Q: What does PBEsol ΔSCF on r2SCAN+rVV10 geometries give for a Cl atom (in Cl2P; bonded to P; one of 2 alike) of reacted PCl3 (split into Cl2P (on Si) and Cl (on Si)) on dimerized Si(100) (2×1) with a monolayer of H, one on each dimer atom (areal coverage of 0.85 per square nanometer) (remark: its lab check passed, but had no case like this; other products may be lower)?
A: The binding energy E_b of the chlorine 2p3/2 level with respect to the vacuum level of the surface without adsorbates (calibrated to one measured line) is 204.13 eV.